DFT results

monoclinic copper hafnium selenide Cu2HfSe3 in C2/m, N-on-Se substitution, 4i, frac. coords. 0.08 0 0.83, growth conditions minimizing the defect's E_form by r2SCAN with HSE06 band edges → defect formation energy with EF halfway between the VBM and CBM 1.57 eV
orthorhombic Ag2GeS3 in Cmc21, H interstitial, growth conditions giving the lowest defect formation energy by r2SCAN with HSE06 band edges → defect formation energy with EF halfway between the VBM and CBM 1.07 eV
monoclinic mercury zinc telluride HgZn2Te3 in Cc, vacant Zn site, lattice site 4a (0.0 0.25 0.5), growth environment most favourable for its incorporation by r2SCAN+rVV10 with HSE06 band edges → defect formation energy with EF halfway between the VBM and CBM 0.46 eV
trigonal strontium calcium phosphide SrCa2P2 in P-3m1, interstitial Ca, growth conditions giving the lowest defect formation energy by r2SCAN+rVV10 with HSE06 band edges (remark: further charges may be stable) → defect formation energy with EF halfway between the VBM and CBM -0.09 eV